1. BaSrPtSi (R3m), (11-20) surface, 10.7 Å film: SOGGA (remark: doubtful: it includes the strain energy of another functional's geometry) γ_surf 0.70 J m-2